RPBE//rev-vdW-DF2 gives the reaction SiH3N(CH3)2* → N(CH3)2* + SiH3* on Si-terminated IrSi(011) (axes b < a < c) (remark: not checked against measurements; a pose with a barely broken bond is lower) a reaction energy with each species adsorbed separately of -0.98 eV.